Computed values

GaN, antisite gallium on the nitrogen sublattice (Ga_N), charge +3, spin 1/2, about Cs symmetry, nucleus: Ga with 3 N at 1.88 to 1.93 Å and 1 Ga at 2.38 Å, 2.38 Å from the atom with the most spin by HSE06 hybrid DFT (remark: this charge is never the stable one; the isotropic part lacks core polarization) => principal ⁶⁹Ga hyperfine value (smallest in size) 58.6 MHz, principal ⁶⁹Ga hyperfine value (middle in size) 58.9 MHz, principal ⁶⁹Ga hyperfine value (largest in size) 196 MHz
beta-Ga2O3, silicon-for-gallium substitution complexed with interstitial oxygen (Si_Ga–O_i), charge 0, spin 1/2, on the Ga site with 4 O at a mean 1.84 Å, about C1 symmetry, nucleus: Ga with 6 O at 1.92 to 2.09 Å, 3.38 Å from the atom with the most spin by HSE06 hybrid DFT (remark: this charge is never the stable one; the isotropic part lacks core polarization) => principal ⁶⁹Ga hyperfine value (smallest in size) -21.6 MHz, principal ⁶⁹Ga hyperfine value (middle in size) -24.2 MHz, principal ⁶⁹Ga hyperfine value (largest in size) -24.5 MHz
GaInO4Zn in P2/m, aluminum-for-zinc substitution complexed with a nitrogen-for-oxygen substitution (Al_Zn–N_O), Ga and Zn ordered in rows, charge +1, spin 1/2, on the O site with 2 Ga and 2 Zn at a mean 2.03 Å, about Cs symmetry, nucleus: Ga with 4 O at 1.87 to 2.17 Å and 1 N at 1.96 Å, 1.96 Å from the atom with the most spin, mean of 2 alike by HSE06 hybrid DFT (remark: the isotropic part lacks core polarization) => principal ⁶⁹Ga hyperfine value (smallest in size) -107 MHz, principal ⁶⁹Ga hyperfine value (middle in size) -109 MHz, principal ⁶⁹Ga hyperfine value (largest in size) -113 MHz
AsGa, antisite gallium on the arsenic sublattice (Ga_As), charge -1, spin 1/2, about C3v symmetry, nucleus: Ga with 1 Ga at 2.39 Å and 3 As at 2.46 to 2.50 Å, 2.39 Å from the atom with the most spin, mean of 3 alike by HSE06 hybrid DFT (remark: rough, as it's sensitive to the k-mesh; the isotropic part lacks core polarization) => principal ⁶⁹Ga hyperfine value (smallest in size) 15.0 MHz, principal ⁶⁹Ga hyperfine value (middle in size) 18.1 MHz, principal ⁶⁹Ga hyperfine value (largest in size) 36.3 MHz